| Compound | System | Method | Remark | Theoretical mean energy of the majority-spin W d level in the gap (above the valence band edge) [eV] | Theoretical bottom of the majority-spin W d level in the gap (above the valence band edge) [eV] | Theoretical top of the majority-spin W d level in the gap (above the valence band edge) [eV] | Filling of the majority-spin W d level in the gap [%] | Share on W of the majority-spin W d level in the gap [%] |
|---|---|---|---|---|---|---|---|---|
| SnO2 (P42/mnm) with W on 2.08% of the Sn sites (5.7×10²⁰ cm⁻³) | periodic array of neutral dopants, at the undoped r2SCAN lattice, no spin-orbit coupling | TASK on r2SCAN geometries | not checked against measurements; dopant states pin the Fermi level, so the carrier count is an estimate | 1.77 | 1.77 | 1.77 | 100 | 71 |
| InGaZnO₄ in the R3m structure with 11.1% W occupancy of the Zn positions (dopant density 1.4×10²¹ cm⁻³) | crystal with Ga and Zn in separate layers, periodic array of neutral dopants, at the undoped r2SCAN lattice, site symmetry m, no spin-orbit coupling | TASK on r2SCAN geometries | not checked against measurements | 2.47 | 2.44 | 2.50 | 100 | 71 |